Computed values

Q: What does r2SCAN (VASP) give for substitutional As on the Al site at the (111) intrinsic stacking fault in Al1 Sb1 (space group F-43m, cubic) (q = 0)?
A: The Bader charge of As (on the site nearest the fault plane) is -0.1 e, the shortest As-Sb distance (on the site nearest the fault plane) is 2.797 Å, the displacement of As off its site (on the site nearest the fault plane) is 0.01 Å, the Bader charge of As (far from the fault) is -0.1 e, the shortest As-Sb distance (far from the fault) is 2.795 Å and the displacement of As off its site (far from the fault) is 0.00 Å.

Task: estimate the r2SCAN result for interstitial O in zinc-blende GaAs (space group F-43m) (charge 0).
Answer: Bader charge of As (one atom 1.8 Å from the defect's centre) 0.17 e, Bader charge of Ga (one atom 1.8 Å from the defect's centre) 0.94 e, Bader charge of As (one atom 2.9 Å from the defect's centre) -0.63 e, Bader charge of Ga (one atom 3.0 Å from the defect's centre) 0.67 e, Bader charge of Ga (one atom 3.1 Å from the defect's centre) 0.66 e and Bader charge of As (mean over 2 atoms 3.5 Å from the defect's centre) -0.66 e